[r2SCAN with HSE06's shift] amorphous Si54P29Ba17 oxide (remark: a learned potential made the glass): calculated optical band gap E_g from the Tauc plot = 7.031 eV, RI at 633 nm = 1.540
[r2SCAN with HSE06's shift] a-Se₃₈Te₃₃As₂₉ (remark: a learned potential made the glass; this method failed a lab check: Tauc gap, between like materials): calculated optical band gap E_g from the Tauc plot = 1.004 eV
[r2SCAN with HSE06's shift] a-Se₆₂S₃₀Ga₈ (remark: a learned potential made the glass; this method failed a lab check: Tauc gap, between like materials): calculated optical band gap E_g from the Tauc plot = 1.494 eV
[r2SCAN with HSE06's shift] a-S₅₁Ge₄₉ (remark: a learned potential made the glass; this method failed a lab check: Tauc gap, between like materials): calculated optical band gap E_g from the Tauc plot = 0.955 eV
[r2SCAN with HSE06's shift] amorphous Nb₂O₅-doped ZrO₂ (11.7 mol% Nb₂O₅) (remark: a learned potential made the glass): calculated optical band gap E_g from the Tauc plot = 4.522 eV, RI at 633 nm = 2.221
[r2SCAN with HSE06's shift] a-Si₀.₅₉B₀.₃₂Al₀.₀₉OxNy (N/(N+O) = 0.06) (remark: a learned potential made the glass): calculated optical band gap E_g from the Tauc plot = 6.643 eV, RI at 633 nm = 1.500
[r2SCAN with HSE06's shift] a-Se₆₀Si₁₉In₁₄As₇ (remark: a learned potential made the glass; this method failed a lab check: Tauc gap, between like materials): calculated optical band gap E_g from the Tauc plot = 1.851 eV
[r2SCAN with HSE06's shift] amorphous Y₂O₃/SiO₂-doped HfO₂ (6.4 mol% Y₂O₃ and 5.3 mol% SiO₂) (remark: a learned potential made the glass): calculated optical band gap E_g from the Tauc plot = 5.519 eV, RI at 633 nm = 2.057
[r2SCAN with HSE06's shift] a-B₂O₃-SiO₂ (37.9 mol% B₂O₃, balance SiO₂) (remark: a learned potential made the glass): calculated optical band gap E_g from the Tauc plot = 8.208 eV, RI at 633 nm = 1.464
[r2SCAN with HSE06's shift] a-Al₀.₅₆B₀.₂₂Y₀.₂₂O₁.₅ (remark: a learned potential made the glass): calculated optical band gap E_g from the Tauc plot = 6.098 eV, RI at 633 nm = 1.727
[r2SCAN with HSE06's shift] a-Ge₃₁Se₂₇Te₂₄As₁₈ (remark: a learned potential made the glass; this method failed a lab check: Tauc gap, between like materials): calculated optical band gap E_g from the Tauc plot = 0.796 eV
[r2SCAN with HSE06's shift] amorphous Al61Te39 oxide (remark: a learned potential made the glass): calculated optical band gap E_g from the Tauc plot = 3.928 eV, RI at 633 nm = 1.900
[r2SCAN with HSE06's shift] a-Al₂O₃-Y₂O₃-SiO₂-TiO₂ (18.6 mol% SiO₂, 15.3 mol% Y₂O₃ and 11.9 mol% TiO₂, balance Al₂O₃) (remark: a learned potential made the glass): calculated optical band gap E_g from the Tauc plot = 4.831 eV, RI at 633 nm = 1.760
[r2SCAN with HSE06's shift] amorphous Hf43La38Ta19 oxide (remark: a learned potential made the glass): calculated optical band gap E_g from the Tauc plot = 5.121 eV, RI at 633 nm = 2.086
[r2SCAN with HSE06's shift] a-Te₃₉As₃₀Ge₂₀S₁₁ (remark: a learned potential made the glass; this method failed a lab check: Tauc gap, between like materials): calculated optical band gap E_g from the Tauc plot = 0.765 eV
[r2SCAN with HSE06's shift] a-Si₀.₈₆Al₀.₁₄OxNy (N/(N+O) = 0.81) (remark: a learned potential made the glass): calculated optical band gap E_g from the Tauc plot = 4.816 eV, RI at 633 nm = 1.952
[r2SCAN with HSE06's shift] a-HfO₂-ZnO (37 mol% ZnO, balance HfO₂) (remark: a learned potential made the glass): calculated optical band gap E_g from the Tauc plot = 4.892 eV, RI at 633 nm = 2.038
[r2SCAN with HSE06's shift] a-La₂O₃-TiO₂ (47.1 mol% La₂O₃, balance TiO₂) (remark: a learned potential made the glass): calculated optical band gap E_g from the Tauc plot = 4.691 eV, RI at 633 nm = 2.105
[r2SCAN with HSE06's shift] a-Si₀.₆₁Al₀.₃₉OxNy (N/(N+O) = 0.47) (remark: a learned potential made the glass): calculated optical band gap E_g from the Tauc plot = 5.260 eV, RI at 633 nm = 1.794
[r2SCAN with HSE06's shift] a-HfO₂-Sc₂O₃ (32.5 mol% Sc₂O₃, balance HfO₂) (remark: a learned potential made the glass): calculated optical band gap E_g from the Tauc plot = 5.425 eV, RI at 633 nm = 2.102
[r2SCAN with HSE06's shift] amorphous Ga25As13Sb7Se55 (remark: a learned potential made the glass; this method failed a lab check: Tauc gap, between like materials): calculated optical band gap E_g from the Tauc plot = 1.458 eV
[r2SCAN with HSE06's shift] a-B₂O₃-CaO-Al₂O₃ (29.1 mol% CaO and 12 mol% Al₂O₃, balance B₂O₃) (remark: a learned potential made the glass): calculated optical band gap E_g from the Tauc plot = 7.127 eV, RI at 633 nm = 1.571
[r2SCAN with HSE06's shift] a-ZrO₂-HfO₂-Ta₂O₅-Al₂O₃ (31.4 mol% HfO₂, 9.9 mol% Ta₂O₅ and 6.4 mol% Al₂O₃, balance ZrO₂) (remark: a learned potential made the glass): calculated optical band gap E_g from the Tauc plot = 4.968 eV, RI at 633 nm = 2.093
[r2SCAN with HSE06's shift] a-TiO₂-Ta₂O₅ (26.6 mol% Ta₂O₅, balance TiO₂) (remark: a learned potential made the glass): calculated optical band gap E_g from the Tauc plot = 4.159 eV, RI at 633 nm = 2.283
[r2SCAN with HSE06's shift] a-In₂O₃-WO₃-Ga₂O₃ (21.4 mol% WO₃ and 5.4 mol% Ga₂O₃, balance In₂O₃) (remark: a learned potential made the glass): calculated optical band gap E_g from the Tauc plot = 2.802 eV, RI at 633 nm = 2.094
[r2SCAN with HSE06's shift] amorphous As36Ga6Te58 (remark: a learned potential made the glass; this method failed a lab check: Tauc gap, between like materials): calculated optical band gap E_g from the Tauc plot = 0.781 eV
[r2SCAN with HSE06's shift] amorphous Ti56Ba25Nb14Ga5 oxide (remark: a learned potential made the glass): calculated optical band gap E_g from the Tauc plot = 4.338 eV, RI at 633 nm = 2.103
[r2SCAN with HSE06's shift] a-Al₂O₃-CaO-La₂O₃ (37.4 mol% CaO and 17.1 mol% La₂O₃, balance Al₂O₃) (remark: a learned potential made the glass): calculated optical band gap E_g from the Tauc plot = 5.764 eV, RI at 633 nm = 1.772
[r2SCAN with HSE06's shift] a-Se₃₉Ga₂₉As₂₁Ge₁₁ (remark: a learned potential made the glass; this method failed a lab check: Tauc gap, between like materials): calculated optical band gap E_g from the Tauc plot = 1.398 eV
[r2SCAN with HSE06's shift] amorphous Al77Si23 oxide (remark: a learned potential made the glass): calculated optical band gap E_g from the Tauc plot = 5.900 eV, RI at 633 nm = 1.630
[r2SCAN with HSE06's shift] a-B₂O₃-SiO₂-Al₂O₃ (27 mol% B₂O₃ and 19 mol% Al₂O₃, balance SiO₂) (remark: a learned potential made the glass): calculated optical band gap E_g from the Tauc plot = 7.221 eV, RI at 633 nm = 1.482
[r2SCAN with HSE06's shift] amorphous Si50Al37Ca13 oxynitride with 10% N (remark: a learned potential made the glass): calculated optical band gap E_g from the Tauc plot = 6.139 eV, RI at 633 nm = 1.645